1. tetragonal Mg1 Rh3 Zn2 (space group P4/mmm): r2SCAN meta-GGA minimum Rh–Zn interatomic distance 2.58 Å, minimum Mg–Rh interatomic distance 2.67 Å
2. orthorhombic La3 Ru2 Zn9 (space group Immm): r2SCAN meta-GGA NN Zn–Zn separation 2.54 Å, minimum Ru–Zn interatomic distance 2.60 Å, minimum La–Ru interatomic distance 2.89 Å, minimum La–Zn interatomic distance 3.08 Å
3. monoclinic Ag2 Cs2 F6 Pb1 (space group C2/m): r2SCAN meta-GGA minimum Ag–F interatomic distance 2.17 Å, minimum Pb–F interatomic distance 2.44 Å, minimum Cs–F interatomic distance 2.95 Å
4. hexagonal Co6 Si6 Y1 (space group P6/mmm): r2SCAN meta-GGA NN Si–Si separation 2.28 Å, minimum Co–Si interatomic distance 2.34 Å, minimum Y–Si interatomic distance 2.64 Å
5. Ca2Zn4GaGe3 (space group P-4m2): r2SCAN meta-GGA minimum Zn–Ge interatomic distance 2.42 Å, minimum Zn–Ga interatomic distance 2.56 Å, minimum Ca–Ge interatomic distance 3.19 Å
6. cubic Ag1 Ir5 S8 (space group F-43m): r2SCAN meta-GGA minimum Ir–S interatomic distance 2.34 Å, minimum Ag–S interatomic distance 2.43 Å
7. triclinic C18H14BrN3O2 (space group P-1): r²SCAN+rVV10 minimum C–H interatomic distance 1.08 Å, minimum C–O interatomic distance 1.22 Å, minimum C–N interatomic distance 1.31 Å, NN N–N separation 1.33 Å, NN C–C separation 1.38 Å, minimum C–Br interatomic distance 1.90 Å
8. RbRuAsO6 (space group P312): r2SCAN meta-GGA minimum As–O interatomic distance 1.85 Å, minimum Ru–O interatomic distance 1.90 Å, minimum Rb–O interatomic distance 2.93 Å